Calculated properties

Crystal, Case, Theory, Remark, IR intensity per cell from the dynamic dipole normal to the surface [km/mol]
"hydroxylated monoclinic HfO2(-111), with 2.3 terminal OH and 2.3 bridging OH per nm²", "band of the bend of OH bonded to Hf (one mode per cell) at the reacting site before the step O-H* + ZrCl4 → O-ZrCl3* + HCl, 1.3 nm² cell", rev-vdW-DF2, not checked against measurements, 23
amorphous SiO2 surface carrying 4.1 × 10¹⁴ OH/cm², "band of the Si-O stretch of OH bonded to Si (mixed with the antisymmetric Si-O stretch of OH bonded to Si; bend of OH bonded to Si; the higher in wavenumber of 2 such; one mode per cell), in-plane cell area of 1.5 nm²", rev-vdW-DF2, "not checked against measurements; one small patch, and a learned potential made the glass", 0.2
"Si(100)-(2×1), with one H on each dimer atom", "band of the symmetric N-C stretch of CH2 bonded to C and N (mixed with the C-C stretch of CH3 bonded to C; rock of CH3 bonded to C; the higher in wavenumber of 2 such; one mode per cell) at the reacting site after the step Si-H* + Hf(NEt2)4 → Si-Hf(NEt2)3* + HNEt2, 1.2 nm² cell", PBEsol, not checked against measurements; the product may have lower forms, 0.1
adsorbate-free Ru(0001), "band of the twist of CH2 bonded to C and three Ru (mixed with the wag of CH2 bonded to C and three Ru; one mode per cell) at the reacting site before the step Et* + H* → C2H6 (earlier: C2H6 dissociates at a bond to H), in-plane cell area of 1.0 nm²", PBEsol, not checked against measurements, 0.0
amorphous InGaZnO4 surface carrying 6.9 × 10¹⁴ OH/cm², "band of the Si-C stretch of CH3 bonded to Si (mixed with the rock of CH3 bonded to Si; 2 modes per cell) at the reacting site after the step O-H* + O-SiMe2(NMe2)* → (O)2SiMe2* + HNMe2 (earlier: SiMe2(NMe2)2 binds at O-H and loses NMe2 as HNMe2), in-plane cell area of 1.2 nm²", PBEsol, "not checked against measurements; one small patch, and a learned potential made the glass; the product may have lower forms", 2.3
bare Mo(110), "band of the C-H stretch of CH bonded to two C and Mo (one mode per cell) at the reacting site before the step C5H5* → C5H4* + H* (earlier: Cp is adsorbed alone), 1.1 nm² cell", PBEsol, not checked against measurements, 0.0
"β-Si3N4(0001) (NH2: 6.0 nm⁻², NH: 6.0 nm⁻²)", "band of the N-C stretch of CH3 bonded to N (mixed with the C-C stretch of CH3 bonded to C; the 3rd highest in wavenumber of 3 such; 2 modes per cell) at the reacting site after the step N-H* + Hf(NEtMe)4 → N-Hf(NEtMe)3* + HNEtMe, in-plane cell area of 1.5 nm²", rev-vdW-DF2, not checked against measurements; the product may have lower forms, 3.1
"α-Al2O3(0001) (hydroxylated, bridging OH: 15.3 nm⁻²)", "band of the bend of OH bonded to two Al (the lower in wavenumber of 2 such; 2 modes per cell) at the reacting site before the step O-H* + Ru(EtCp)2 → O-Ru(EtCp)* + EtCpH, in-plane cell area of 1.4 nm²", r²SCAN+rVV10, "not checked against measurements; less sure, as it couples to atoms that were held", 2.6
"bixbyite In2O3(111), clean surface", "band of the symmetric Mo-O stretch of O bonded to In and Mo (one mode per cell) at the reacting site after the step MoO2Cl2 → MoO2Cl* + Cl*, in-plane cell area of 1.8 nm²", PBEsol, "not checked against measurements; other bonds also changed, which the equation doesn't show; the product may have lower forms", 92
Si0.5Ge0.5(001)-2×1 (clean), "band of the bend of SiH bonded to two Ge and Si (2 modes per cell) at the reacting site after the step Si2H6(g) → Si2H5* + H* (at the two atoms of one dimer (bare Si and bare Si)), in-plane cell area of 2.5 nm²", PBEsol, not checked against measurements; the product may have lower forms, 0.1
"AlN(10-10), with one NH2 on each top Al and one H on each top N", "band of the rock of NH2 bonded to Al (the higher in wavenumber of 2 such; one mode per cell) at the reacting site after the step N-H* + Hf(NMe2)4 → N-Hf(NMe2)3* + HNMe2, 0.9 nm² cell", PBEsol, not checked against measurements; the product may have lower forms, 11